DFT results

trigonal ordered Hf0.2Zr0.8Se1.4Te0.6 (space group P3m1, trigonal), Cl replacing Se (site 7 of 7), 1 out of 21 | HSE06+D3(BJ) | average DOS within approximately ±0.4 eV of the Fermi level 0.213 states/eV per atom
rhombohedral B13C2 (space group R-3m, rhombohedral), Ga replacing B (next to 5 B and 1 C), 1 out of 52 | DFT (LDA) | average DOS within approximately ±0.4 eV of the Fermi level 0.180 states/eV per atom
SnS (space group I4/m), (110) surface, 11.8 Å film | HISS | E_vac − E_CBM 3.81 eV [experiment: SnS (Pnma): electron affinity 3.65 eV (single crystal, 300 K, XPS and IPES)]
hexagonal Zr6CoSn2 (space group P-62m, hexagonal), neutral Zr-on-Sn antisite, supercell size: 27 atoms | DFT-r2SCAN | average DOS within approximately ±0.4 eV of the Fermi level 0.951 states/eV per atom
monoclinic ordered CuAlS0.5Se1.5 (space group C2, monoclinic), Te replacing Se (site 2 of 2), 1 out of 18 | DFT-r2SCAN | cell parameter a 12.23 Å | b-axis length 5.539 Å | lattice parameter c 5.534 Å | average distance from the dopant site to its 4 nearest neighbors 2.559 Å | change in cell volume per atom 1.071 %
1T-PtS2 (space group P-3m1), Fe substituting for Pt, 1 in 9 | SevenNet-l3i5 (machine-learned potential) (remark: doubtful: it includes the strain energy of another functional's geometry) | substitution energy 0.37 eV
monoclinic FeIr2 (space group C2/c, monoclinic), neutral Ir vacancy defect (next to 4 Fe and 8 Ir), supercell size: 48 atoms | DFT-PBEsol | average DOS within approximately ±0.4 eV of the Fermi level 1.157 states/eV per atom | spin polarization ratio near the Fermi energy -0.10 % | total spin moment per cell 1.011 μ_B | maximum spin magnetic moment on a single atom 2.294 μ_B
IrNi3 (space group P4/mmm), (110) surface, 9.2 Å film | DFT-r2SCAN | average DOS within approximately ±0.2 eV of the Fermi level 1.219 states/eV per atom | spin polarization ratio near the Fermi energy -50.13 % | maximum spin magnetic moment on a single atom 1.155 μ_B
monoclinic Sc6Fe3Zn3BC2 (space group C2/m, monoclinic) | SCAN (remark: doubtful: it includes the strain energy of another functional's geometry) | ΔE_f -0.37 eV atom⁻¹
BaInCrF6 (space group P3m1), Zn substituting for In, 1 in 6 | r2SCAN+rVV10 | total spin moment per cell 19 μ_B | maximum spin magnetic moment on a single atom 2.536 μ_B
tetragonal VHfTaO6(100) slab (space group P42nm, tetragonal), 7.1 Å thick layer | DFT-PBEsol | workfunction 4.69 eV
Y7Au2Te2 (space group Imm2) | DFT-HSE06 | average DOS within approximately ±0.4 eV of the Fermi level 0.672 states/eV per atom
monoclinic MgHg2STe2 (space group Cm, monoclinic), neutral Hg-on-Mg antisite, supercell size: 36 atoms | DD-RSH-CAM | theoretical largest energy gap near the Fermi level 0.857 eV | theoretical E_gap (HOMO-LUMO) 0.857 eV
trigonal ordered Cs0.5Rb0.5Te0.5Se0.5 (space group P3m1, trigonal), Sb replacing Te, 1 out of 9 | r2SCAN+rVV10 | theoretical largest energy gap near the Fermi level 0.531 eV | theoretical E_gap (HOMO-LUMO) 0.000 eV
monoclinic MgCd3Zn2Se6 (space group Cm, monoclinic), S replacing Se (site 4 of 6), 1 out of 18 | SevenNet-0 (machine-learned potential) | substitution energy -0.17 eV
kesterite Cu2ZnSnSe4, Mg replacing Sn, 1 out of 5 | DFT-r2SCAN | cell parameter a 5.680 Å | lattice parameter c 11.38 Å | average distance from the dopant site to its 4 nearest neighbors 2.556 Å | change in cell volume per atom -0.661 %
orthorhombic Cu2GeSeTe2(010) slab (space group Imm2, orthorhombic), 12.3 Å thick layer | DFT-HSE06 | theoretical band-gap energy 0.00 eV
SrMg2P2 (space group P-3m1), (11-20) surface, 8.6 Å film | mBEEF (remark: doubtful: it includes the strain energy of another functional's geometry) | γ_surf 0.91 J/m²
trigonal Zr3PtNi2Zn3 (space group P31m, trigonal), neutral Zr vacancy defect, 27-atom supercell, referenced to the pure elements | DFT-HSE06 (remark: doubtful: it includes the strain energy of another functional's geometry) | defect formation energy 2.00 eV
triclinic Ca5Li (space group P-1, triclinic) | vdW-DF-cx (remark: doubtful) | average DOS within approximately ±0.4 eV of the Fermi level 1.108 states/eV per atom
monoclinic Ta2W3Mo2 (space group C2/m, monoclinic), neutral N interstitial, supercell size: 28 atoms | optB88-vdW | average DOS within approximately ±0.4 eV of the Fermi level 0.542 states/eV per atom
tetragonal SrPdZnGe2(100) slab (space group I-4m2, tetragonal), 8.5 Å thick layer | DFT (LDA) (remark: doubtful: it includes the strain energy of another functional's geometry) | γ_surf 1.12 J/m²
CoRh2Se2S2 (space group Imma) | DFT-PBEsol | cell volume per atom 16.6 Å3/atom
hexagonal YTlSeTe(11-20) slab (space group P-6m2, hexagonal), 10.5 Å thick layer | DFT-HSE06 | γ_surf 0.47 J/m²